Q: What does DFT (PBEsol) give for Mn2Sn3O8 (space group C2/m)?
A: The longitudinal speed of sound in a polycrystal is 5.421 km/s, the transverse speed of sound in a polycrystal is 2.468 km/s and the elastic Debye temperature is 353.5 K.

Task: estimate the DFT (PBEsol) result for monoclinic ordered Rb2Te0.5S0.5Se2 (space group Cm, #8).
Answer: longitudinal speed of sound in a polycrystal 2.624 km/s, transverse speed of sound in a polycrystal 1.495 km/s and elastic Debye temperature 154.5 K

Q: What does r2SCAN meta-GGA give for orthorhombic GaFe4V3 (space group Pmmm, #47) (remark: doubtful)?
A: The longitudinal speed of sound in a polycrystal is 5.598 km/s, the transverse speed of sound in a polycrystal is 3.264 km/s and the elastic Debye temperature is 462.7 K.

Task: estimate the SevenNet-l3i5 (machine-learned potential) result for cubic CoLiNa2H6 (space group Fm-3m, #225).
Answer: longitudinal speed of sound in a polycrystal 6.925 km/s, transverse speed of sound in a polycrystal 3.995 km/s and elastic Debye temperature 640.7 K